Computed values

Calculations on iron substituting for silicon (Fe_Si) in ruthenium monosilicide in Pm-3m, No. 221 (rich limits set by the pure elements or spontaneous vacancies, ignoring other compounds) with PBEsol on r2SCAN geometries (remark: not checked against measurements) yield a solution energy of Fe under Ru-rich conditions, relative to bulk Fe of 0.38 eV and a solution energy of Fe under Si-rich conditions, relative to bulk Fe of 1.30 eV.
Calculations on the fluorine interstitial (F_i) in zirconium disilicide in Cmcm, No. 63 (most stable site, F next to 1 Si and 1 Zr, F taken from HF with release of H2) with PBEsol on rescaled r2SCAN geometries (remark: not checked against measurements) yield an energy of solution ΔE_sol (ZPE not included) of 2.35 eV and a solution energy E_sol with r²SCAN ZPE of 2.30 eV.
Calculations on Hf on Al's site in NbAl3 in I4/mmm (the lowest of the inequivalent sites) with optB86b-vdW on r2SCAN geometries (remark: not checked against measurements) yield a defect formation energy of dissolved Hf, chemical potentials fixed by bulk Hf and bulk Al of 0.84 eV.
Calculations on one H2 molecule in GeSe with an amorphous structure (at one cell's lowest site, centred 3.35 Å from the nearest atom of the undisturbed glass, closest contact H to Se 3.09 Å) with r2SCAN on r2SCAN+rVV10 geometries (remark: not checked against measurements; a learned potential made the glass) yield a solution energy (relative to the free gas, negative if bound) of -0.02 eV.
Calculations on B bound to the N vacancy in Ta4N5 (tantalum nitride) in I4/m, No. 87 (the lowest of the inequivalent N sites, B next to 5 Ta, including the vacancy's formation, B taken from B2H6 with release of H2, removed N referred to the pure element) with RPBE on rescaled r2SCAN geometries (remark: not checked against measurements) yield an energy of solution ΔE_sol (ZPE not included) of 1.71 eV and a solution energy E_sol with r²SCAN ZPE of 1.42 eV.
With r²SCAN, we obtain for titanium substituting for zirconium (Ti_Zr) in zirconium carbide in Fm-3m, No. 225 (rich limits set by the pure elements or spontaneous vacancies, ignoring other compounds) (remark: not checked against measurements) a solution energy of Ti under Zr-rich conditions, relative to bulk Ti of -0.36 eV and a solution energy of Ti under C-rich conditions, relative to bulk Ti of -1.51 eV.
Calculations on Sb on Au's site in AuAl2 in Fm-3m with PBEsol on r2SCAN geometries (remark: not checked against measurements) yield a defect formation energy of dissolved Sb, chemical potentials fixed by bulk Sb and bulk Au of 2.05 eV.
Calculations on calcium substituting for scandium (Ca_Sc) in intermetallic ScAl in Pm-3m, No. 221 (rich limits set by the pure elements or spontaneous vacancies, ignoring other compounds) with optB86b-vdW on r2SCAN geometries (remark: not checked against measurements) yield a solution energy of Ca under Sc-rich conditions, relative to bulk Ca of 0.73 eV and a solution energy of Ca under Al-rich conditions, relative to bulk Ca of -0.22 eV.